DFT results

gas-phase electron-impact dissociative ionization AlBrI + e⁻ → I⁺ + AlBr + 2e⁻ / PBE0-D3(BJ)//ωB97X-D3(BJ) (remark: not checked against measurements) / thermochemical threshold at 0 K: 12.14 eV
isolated slab with 8 metal-atom layers built from bulk P42/nmc ZrO2 in the (112) orientation, NH3 adsorbed on both surfaces at 3 per 37 Å² each, indexed to lattice parameters 3.6, 3.6 and 5.2 Å / LDA on r2SCAN+rVV10 geometries (remark: not checked against measurements) / E(parent bulk) − E(monoclinic P21/c bulk): 54.7 meV per cation
[Pb(HO2)(OH)(H2O)2] in water, distorted seesaw, singlet, ligand bound by 1 O, protonated at O; ligand, in any protonation state: peroxide / B3LYP-D4/C-PCM with no outer waters / d(O–H) of the most positively charged hydrogen: 0.971 Å / zero-point energy (ZPE): 199.7 kJ/mol / number of atoms coordinated to Pb: 4
the hcp Ru(0001) / δ-Ni2Si(010) junction, listed from the bottom up, matched at 11:2 surface cells, strained by up to 1.8%, each crystal's close-packed rows turned from the last one's by 1° / DFT-r2SCAN (remark: this method missed its lab check; an idealized interface) / adhesion work of Ni2Si atop Ru: 4.29 J m⁻²
a free-standing (001) film of 6 cation layers cut from monoclinic (P21/c) Hf0.5Zr0.5O2, Hf and Zr in alternate planes, with 2 HF taken up on each face per 27 Å² cell / HSE06 on r2SCAN+rVV10 geometries (remark: not checked against measurements; sensitive to the arrangement of H; the k-mesh can miss a band edge) / depth of the valence band maximum below the higher of the two surface vacuum levels: 8.87 eV / E_vac − E_VBM at the surface with the lower E_vac: 7.57 eV / electron affinity (E_vac − EC), higher-E_vac face: 3.34 eV / electron affinity (EA) on the lower-vacuum-level side: 2.05 eV / calculated energy band gap (counting any surface states): 5.53 eV
initially bare wurtzite-structure ZnO(10-10) in which each of 1.5 O per nm² has been replaced by 2 Cl, removal of one surface atom as ZnCl2(g), 1.34 nm² surface cell / RPBE//r2SCAN+rVV10 (remark: not checked against measurements; an upper bound) / energy of removal at the most favourable site found, using surface ligands where any are needed: 1.99 eV
gaseous FeOCl, name: chlorooxoiron / ωB97X-D3(BJ) (remark: a ground state's spin is unsure) / energy of zero-point vibrations: 0.091 eV
the aqueous cleavage of the Si-O bond of Si(OSiH3)2(CH3)-OSiH3 (a cluster model of a low-k organosilicate) by water (helped by F⁻), 3 further explicit waters, etchant at 1 mol/L, associative path / LC-ωPBE-D3(BJ)/SMD//B3LYP-D4 (remark: this method missed its lab check) / ΔG of the reactant complex vs. separated reactants (25 °C): 31.4 kJ/mol / Gibbs free energy of the first transition state (Si-O bond formation) relative to the separated reactants at 25 °C: 75.2 kJ/mol / free energy ΔG of the reaction intermediate referenced to infinitely separated reactants (adduct, 25 °C): 69.5 kJ/mol / ΔG(TS2, Si–O cleavage + H transfer) vs. separated reactants at 25 °C: 109.9 kJ/mol / Gibbs free energy of the product complex relative to the separated reactants at 25 °C: 23.3 kJ/mol
amorphous SiO2 with 4.1 OH per nm², carrying the product of O-H* + Mo(C6H6)2 → O-Mo(C6H6)(C6H6·H)*, reaction Mo(C6H6)(C6H6·H)* + H2 → MoH(C6H6)(C6H6·H)* + H* (with that H on an atom that held the fragment, and then MoC12H14 leaves to the gas), 1.45 nm² cell / ωB97M-V//r2SCAN+rVV10 (remark: not checked against measurements; one patch of a glass that a learned potential made; the precursor's own reaction is doubtful; the slab has a lower form) / final-state energy with products adsorbed, relative to reactants at infinite separation: -0.12 eV / overall energy change of reaction from isolated reactants to isolated products: 1.25 eV / ΔE_des (gaseous product): 1.37 eV
the reaction SiH2Cl2* → SiHCl2* + H* on Si-terminated C54-TiSi2(111) precovered with 10.3 Cl per nm², 1.36 nm² cell / r2SCAN+rVV10//rev-vdW-DF2 (remark: not checked against measurements; the surface itself rearranges; the layer rearranges into a lower form than its reference; an adsorbed state may be short-lived; the layer rearranges into a higher form than its reference, and a lower one may exist; the layer has a lower arrangement that the search missed; may include a further rebuilding of the surface) / energy change of the surface reaction, each species adsorbed on its own: -0.22 eV
scission of surface-bound CCHCHCO into surface-bound CHCHC and CO on Ir(211) / harmonic transition-state theory on optB88-vdW//rev-vdW-DF2 (remark: the same calculation in rev-vdW-DF2 missed its lab check on barriers) / log10 k_fwd (s⁻¹) at 200 °C: 9.5 / log10 k_fwd (s⁻¹) at 300 °C: 10.2 / log10 k_fwd (s⁻¹) at 400 °C: 10.7 / 300 °C reverse rate constant per site at unit coverages, log10(k/s⁻¹): -1.6
gas-phase reaction BH2OCH(CH2N(CH3)2)(CH3) → CH3N(CH3)CH2CHCH2 + BH2OH / r2SCAN-D4//PBE0-D3(BJ) (remark: the same calculation in ωB97M-V missed its lab check on main-group barriers) / enthalpy of activation at 298 K for a single step: 244.4 kJ/mol
amorphous ternary oxide containing indium and zinc in a mole ratio of 1 to 5, Zn atom (bonded to 4 O; 3.80 Å from the defect) at an O vacancy holding one H (charge +1; as H on metal; the missing O was bonded to 4 Zn; nearest metals Zn at 2.0 Å, Zn at 2.1 Å, Zn at 2.2 Å, Zn at 2.6 Å and Zn at 3.6 Å) / DFT-r2SCAN (remark: such values missed their lab check; a learned potential made the glass; includes a lasting rearrangement of the glass) / C_Q(⁶⁷Zn): 15.5 MHz / asymmetry parameter η of the electric field gradient tensor: 0.87
an isolated pair of neutral Si and Ru atoms, lowest electronic state found, spin-unrestricted / scalar-relativistic r2SCAN / ⟨S²⟩ value at R = 1.1 Å: 0.00 / ⟨S²⟩ value at R = 1.2 Å: 0.00 / ⟨S²⟩ value at R = 1.3 Å: 0.00 / ⟨S²⟩ value at R = 1.4 Å: 0.00 / ⟨S²⟩ value at R = 1.5 Å: 2.01 / ⟨S²⟩ value at R = 1.6 Å: 2.02
amorphous SiBCN with 8% H (modelled as Si28B24N54C8H10), reaction Si-N + HF → Si-F + H-N of one molecule with one Si-N bond, at one 1.78 Å bond picked as typical, with the attacked Si bonded to 4 N, and the leaving N to 3 Si at angles of 111° and 122° to the bond / r2SCAN+rVV10 (remark: this method missed its lab check on reaction energies; the glass is a bond-switching model; this glass's gap and easiest reactions may be those of defects) / ΔGr (T = 25 °C, pi = 1 bar for every gas): -0.26 eV / ΔGr (T = 400 °C, pi = 1 bar for every gas): 0.31 eV / ΔGr (T = 900 °C, pi = 1 bar for every gas): 1.06 eV
amorphous 1:4:1 indium-gallium-zinc oxide, O atom (bonded to 1 In and 2 Ga at 1.86 to 2.23 Å), quenched structure 1, no defects / LAK on r2SCAN geometries (remark: such values missed their lab check; a learned potential made the glass; the sign means little, as η is near 1) / ¹⁷O quadrupolar coupling constant C_Q: -2.02 MHz
an isolated pair of neutral V and Bi atoms, lowest electronic state found, head-on collision, by centre-of-mass energy / scalar-relativistic CCSD(T) (remark: not checked against measurements) / internuclear separation at closest approach for E = 1000 eV: 0.657 Å / internuclear separation at closest approach for E = 3000 eV: 0.471 Å
second intermediate in the aqueous cleavage of the Si-H bond of Si(OSiH3)3-H (a cluster model of silicon's native oxide) by OH⁻ with N(CH3)4⁺, 3 further explicit waters, etchant at 1 mol/L, its parts already together, associative path; at this point: with the bond broken and a new group on the center / ωB97M-V/SMD//B3LYP-D4 / intrinsic atomic orbital (IAO) charge on the Si center: 1.91 e / q_IAO(leaving H): -0.51 e
wurtzite AlN co-doped with Zn (8.33% of cation sites) and Zr (8.33% of cation sites), (0001) film, biaxial strain ε = 0%, one Al40Zn4Zr4N48 quasirandom cell, no domain walls / r2SCAN+rVV10 (remark: this method missed its lab check) / out-of-plane d33,f of a substrate-clamped film: 5.46 pm/V
a-InGaZnO4 (low density, 5.24 g/cc), Zn atom (with a share of the trapped electrons; neighbours O at 1.93 and 1.96 Å; nearest metal In at 2.60 Å; 1.67 Å from the defect) at an O vacancy (charge 0; the missing O was bonded to 1 In, 1 Ga and 1 Zn; nearest metals Zn at 1.7 Å, In at 1.7 Å, Ga at 2.8 Å, In at 3.1 Å and Ga at 3.3 Å) / HSE06 on r2SCAN geometries (remark: such values missed their lab check; a learned potential made the glass) / C_Q(⁶⁷Zn): 44.5 MHz / asymmetry parameter η of the electric field gradient tensor: 0.23
hydroxyl-covered monoclinic HfO2(-111) with OH densities of 2.3 nm⁻² (terminal) and 2.3 nm⁻² (bridging), C atom (bonded to H, O and 2 C) of intact adsorbed iPrOH, θ = 0.76 nm⁻² / r2SCAN ΔSCF on r2SCAN+rVV10 geometries (remark: its lab check passed, but had no case like this) / C 1s core-electron binding energy (CEBE) from the adsorbate-free substrate's vacuum level on a scale anchored to one measured line: 291.67 eV
(100)-oriented copper with 1.0 × 10¹⁴ chlorine atoms/cm² added to its bare surface, recoil ejection of Cl from the surface, individual trajectory of chlorine recoiling perpendicularly outward from the very top of the slab, initial kinetic energy 3.771 eV, 4 Cl–Cu bonds to the surface, 0 K, 1.01 nm² cell / r2SCAN molecular dynamics (remark: the fragment may still share charge with the slab where its flight was stopped) / change in potential energy ΔU at t = 13.21 fs: 0.52 eV / change in potential energy ΔU at t = 24.46 fs: 1.20 eV / change in potential energy ΔU at t = 40.16 fs: 1.95 eV / change in potential energy ΔU at t = 55.75 fs: 2.41 eV / change in potential energy ΔU at t = 77.96 fs: 2.77 eV
4-atom Ti cluster on bare TiN(111), ending in Ti, most stable cluster geometry obtained, surface reaction not included / RPBE (remark: the same calculation in r2SCAN+rVV10 missed its lab check; the slab's magnetism may be an artefact) / excess energy per atom relative to the bulk metal: 0.29 eV / average binding energy per atom of the supported cluster, free-atom reference (positive = bound): 4.53 eV / dissociation energy into adsorbed 2-atom and 2-atom clusters: 1.10 eV
indium (I4/mmm, No. 139), body-centred tetragonal structure, in tension along [100], other stresses relaxed / DFT-r2SCAN (remark: in r2SCAN the structure is unstable, or nearly so, even before it's strained; past the peak, where the crystal may have given way) / energy relative to the unstrained structure at 2.8% tensile strain: 1.0 meV atom⁻¹
tetragonal (P42/nmc) ZrO2 with N on 6.25% of the anion sites and compensating vacancies on 3.12% of the O sites, stress-free, Zr32O58N4 cell / r2SCAN+rVV10 (remark: this method missed its lab check) / ⟨ε^S⟩, static relative permittivity: 42.6 / smallest eigenvalue of the static εr tensor at zero strain change: 21.5 / middle principal static relative permittivity at fixed strain: 48.5 / ε_max^S (static, largest principal value): 57.8
t-phase Hf0.5Zr0.5O2 (space group P42/nmc) with 6.25 cation% La and 6.25 cation% Ta, epitaxial constraint: polar phase (001), biaxial strain -2%, orientation of lowest energy for this phase, 1 SQS, Hf14Zr14La2Ta2O64 / r2SCAN+rVV10 / Bader charge of La (average): 2.15 e / Bader charge of Hf (average): 2.73 e / Bader charge of Zr (average): 2.70 e / Bader charge of Ta (average): 2.99 e / Bader charge of O (average): -1.35 e
gaseous MoO2, name: molybdenum dioxide / binary-encounter-Bethe (BEB) theory on Hartree-Fock orbitals with an ωB97M-V threshold (remark: not checked against measurements; Hartree-Fock's electronic state may differ from DFT's) / 70 eV total electron ionisation (EI) cross-section: 7.26 Å² / 100 eV total electron ionisation (EI) cross-section: 7.33 Å² / 200 eV total electron ionisation (EI) cross-section: 6.20 Å² / 500 eV total electron ionisation (EI) cross-section: 3.85 Å² / 1000 eV total electron ionisation (EI) cross-section: 2.39 Å²
copper interstitial in amorphous Ta2O5, q = +1, cell-to-cell mean / HSE06 on r2SCAN geometries (remark: not checked against measurements; a learned potential made the glass) / migration barrier over 10 Å from the lowest-energy site: 0.87 eV
aqueous [Ni(C6H5O7)(OH)(H2O)2]²⁻, octahedral, triplet, ligand bound by 1 alcohol OH and 2 carboxyl O, protonated at coordinated alcohol O; ligand, in any protonation state: citrate / ωB97M-V/SMD//B3LYP-D4 with 12 explicit outer waters / Σq_IAO(outer H2O): -0.64 e
neutral loss of RuH2F from rearranged gaseous RuH2F2⁺ yielding F⁺ / ωB97M-V//ωB97X-D3(BJ) (remark: not checked against measurements; a species has a lower, rearranged form) / energy change on dissociation at 0 K: 13.14 eV
YZn12 (I4/mmm, No. 139), at the r2SCAN equilibrium geometry / DFT-r2SCAN / areal ballistic conductance for transport normal to the (001) plane: 0.590 ×10¹⁵ S/m² / areal ballistic conductance for transport normal to the (100) plane: 0.385 ×10¹⁵ S/m² / areal ballistic conductance for transport normal to the (110) plane: 0.405 ×10¹⁵ S/m² / areal ballistic conductance for transport normal to the (101) plane: 0.549 ×10¹⁵ S/m² / areal ballistic conductance for transport normal to the (111) plane: 0.522 ×10¹⁵ S/m²
extra Se atom at an in-layer interstitial site of free-standing ML 2H-WSe2 at 2% tensile biaxial strain / DFT-HSE06 (remark: the same atoms are lower as another defect; not checked against measurements) / neutral defect formation energy relative to bulk Se: 5.04 eV / energy of formation when neutral, tungsten-rich environment: 5.99 eV / energy of formation when neutral, selenium-rich environment: 5.04 eV